According to DFT (PBEsol), B5N4P in #82 ([001] axis strained uniaxially by +0.8%) has a calculated band gap of 2.93 eV.